Calculated properties

Crystal; Symmetry; Case; Functional; Remark; Result
La2Au4InGa3; P-4m2; -; mBEEF; -; electronic density of states near the Fermi level (within about 0.4 eV) 0.493 states/eV per atom
Sc6ZnIn; P4/mmm; -; vdW-DF3-opt2; -; electronic density of states near the Fermi level (within about 0.4 eV) 1.408 states/eV per atom
Pd5SnSe; P4/mmm; -; mBEEF; -; electronic density of states near the Fermi level (within about 0.4 eV) 0.550 states/eV per atom
ScZnSn; Pnma; neutral Sn vacancy, 24-atom cell; r²SCAN+SOC; -; electronic density of states near the Fermi level (within about 0.4 eV) 0.515 states/eV per atom
Ti2Cr2GaS8; Imm2; neutral Ti-site vacancy, 26 atoms per supercell; HSE; -; "electronic density of states near the Fermi level (within about 0.4 eV) 0.025 states/eV per atom; spin polarisation near the Fermi level 73.73 %; net spin magnetization integrated over the cell 10 Bohr magnetons; maximum site-projected spin moment 2.922 Bohr magnetons"
Sc3Ag2RhGe3; Amm2; -; TM; -; electronic density of states near the Fermi level (within about 0.4 eV) 0.486 states/eV per atom
SnSi4Ge5; R3m; Ga substituting for Si (site 1 of 4), 1 in 16; LDA; -; electronic density of states near the Fermi level (within about 0.4 eV) 0.091 states/eV per atom
Fe3O4; Amm2; B dopant on a Fe site (site 1 of 2), on 1 of 18 sublattice sites; HSE; doubtful: the cells may differ in a second way, such as a distortion that only some of them made, so their differences needn't come from the stated change; electronic density of states near the Fermi level (within about 0.4 eV) 0.016 states/eV per atom
BaRh2Ge2; I4/mmm; As substituting for Ge, 10% As; HSE; -; electronic density of states near the Fermi level (within about 0.4 eV) 0.243 states/eV per atom
NbS; P3m1; -; r²SCAN+SOC; -; electronic density of states near the Fermi level (within about 0.4 eV) 0.575 states/eV per atom
La2AgAuGa4; Amm2; -; HSEsol+SOC; -; electronic density of states near the Fermi level (within about 0.4 eV) 0.279 states/eV per atom
FeNi2GeO6; R3; -; r²SCAN+rVV10; -; "electronic density of states near the Fermi level (within about 0.4 eV) 0.241 states/eV per atom; spin polarisation near the Fermi level 98.70 %; maximum site-projected spin moment 3.985 Bohr magnetons"
Ti4Pt3; R-3; -; GGA-PBEsol; -; electronic density of states near the Fermi level (within about 0.4 eV) 1.040 states/eV per atom
Ge8SiC; Imm2; As dopant on a Si site, on 1 of 5 sublattice sites; GFN1-xTB (tight binding); -; electronic density of states near the Fermi level (within about 0.4 eV) 0.168 states/eV per atom
Ti4GaAlN2; P-6m2; neutral Ti-site vacancy (site 2 of 2), 32 atoms per supercell; GGA-PBEsol; -; electronic density of states near the Fermi level (within about 0.4 eV) 0.412 states/eV per atom
VNbMo2O10; P4mm; neutral C interstitial defect, 28 atoms per supercell; HSE; -; "electronic density of states near the Fermi level (within about 0.4 eV) 0.098 states/eV per atom; spin polarisation near the Fermi level -30.06 %; net spin magnetization integrated over the cell 2 Bohr magnetons; maximum site-projected spin moment 0.738 Bohr magnetons"
AlB2; P6/mmm; -; LDA; -; electronic density of states near the Fermi level (within about 0.4 eV) 0.110 states/eV per atom
LaPt2ZnSi; P4/nmm; neutral C interstitial, 30-atom cell; r²SCAN; -; electronic density of states near the Fermi level (within about 0.4 eV) 0.518 states/eV per atom
IrIn2; Fm-3m; -; HSE; -; "electronic density of states near the Fermi level (within about 0.4 eV) 0.418 states/eV per atom; isotropic shear modulus μ (Hill approximation) 38.04 GPa; isotropic Young's modulus in the Voigt–Reuss–Hill (VRH) scheme 103.1 GPa; c11 169.1 GPa; c12 94.21 GPa; c44 38.45 GPa"
A15 Mo3Ge; Pm-3n; In dopant on a Ge site, on 1 of 8 sublattice sites; optPBE-vdW; doubtful: the average over energy may be far from the value at the Fermi level itself, and can even change the other way; electronic density of states near the Fermi level (within about 0.4 eV) 0.539 states/eV per atom
La2PtNiZn4; Amm2; -; r²SCAN+rVV10; -; electronic density of states near the Fermi level (within about 0.4 eV) 0.434 states/eV per atom
V15Ru; Pm-3m; -; OFR2; -; electronic density of states near the Fermi level (within about 0.4 eV) 1.483 states/eV per atom
BaCaPt2Ga2; P-3m1; Hf dopant on a Ca site, on 1 of 4 sublattice sites; TM; -; electronic density of states near the Fermi level (within about 0.4 eV) 0.628 states/eV per atom
fluorite-type PtIn2; -; -; rev-vdW-DF2; -; electronic density of states near the Fermi level (within about 0.4 eV) 0.403 states/eV per atom